Simulation summary

| Compound | Case | Method | Remark | Mean abs(C_Q) of ⁷¹Ga for 7 sites with Ga as that atom [MHz] | Lowest gallium-71 quadrupolar coupling magnitude C_Q across 7 sites where the atom is gallium [MHz] | Absolute ⁷¹Ga C_Q (highest of 7 sites where that metal is Ga) [MHz] | Site-to-site variation (1σ) in the magnitude of the ⁷¹Ga nuclear quadrupole coupling constant C_Q among 7 gallium sites [MHz] |
|---|---|---|---|---|---|---|---|
| low-density amorphous InGaZnO4 (5.53 g/cm³) | metal with a share of the trapped electrons at interstitial H (charge -1; with two electrons trapped on metals) | r2SCAN | such values missed their lab check; a learned potential made the glass; some sites may ionize in a larger cell; most sites include a lasting rearrangement of the glass; most sites are probably less stable than at charge +1 | 29.9 | 14.7 | 58.6 | 15.8 |